[HSE06 ΔSCF on r2SCAN+rVV10 geometries] H:Si0.5Ge0.5(100)-(2×1) with both atoms of every dimer singly H-terminated, C atom (in CH3; bonded to 3 H, and to Si of the surface) of reacted ZnMe2 (split into CH3Zn (on Ge) and CH3 (on Si)), adsorbed at a surface density of 0.82 × 10¹⁴ per cm² (remark: its lab check passed, but had no case like this; one random arrangement of the alloy; other products may be lower): C 1s binding energy (referenced to the vacuum level of the adsorbate-free surface, calibrated to one measured line) = 288.99 eV